Calculated properties

compound, system, method, remark, initial length of the O–Zn bond to the surface [Å], average O-Ga bond length to the surface before the kick [Å], pre-recoil Bader charge Q_B of the O that receives the kick [e], average Bader charge on the bonded Ga neighbours prior to recoil [e], average Bader charge on the bonded Zn neighbours prior to recoil [e]
bare amorphous InGaZnO4, "recoil ejection of O from the surface, kick along the outward normal to the O atom, which has 1 O-Zn and 2 O-Ga bonds to the surface and lies 0.90 Å below the highest atom, 1.16 nm² cell at 0 K", r²SCAN, a learned potential made the glass, 1.83, 1.89, -1.25, 1.85, 1.25